First-principles data

aqueous-phase [Sb(C10H13N2O8)], roughly square pyramidal, singlet, ligand bound by 2 amine N and 3 carboxyl O, protonated at carboxyl O; ligand, in any protonation state: ethylenediaminetetraacetate
functional: ωB97M-V/SMD//B3LYP-D4 with no outer waters
lowest Wiberg bond index (WBI) among the Sb–carboxyl O bonds: 0.40
highest WBI among the bonds from Sb to the ligand's carboxyl O atoms: 0.43
lowest Wiberg bond order from Sb to the ligand's amine N: 0.35
maximum Sb–N_amine Wiberg bond order to the ligand: 0.41